Formula & Space group & Method & Remark & Energy of formation [eV per atom] \\
\hline
Ge$_3$Si & P6$_3$mc, no. 186 & PET-OMat-S (machine-learned potential) & - & 0.0 \\
Ag2CuSn & P-6m2 & PBE & - & 0.2 \\
SnSeO$_4$ & C2/c, no. 15 & TPSS & doubtful: it includes the strain energy of another functional's geometry & -0.7 \\
TiMoCN & R3m, no. 160 & r²SCAN & - & -0.9 \\
ScNi$_2$Si$_3$ & I4/mmm, no. 139 & PBE & - & -0.7 \\
RuPb$_2$TaO$_6$ & Fm-3m, no. 225 & PBE & - & -1.6 \\
Mn$_2$PCl & Cm, no. 8 & PBEsol & doubtful: it includes the strain energy of another functional's geometry & -0.4 \\
K$_6$BiSbO$_8$ & P2, no. 3 & MACE-MPA-0 (machine-learned potential) & - & -1.6 \\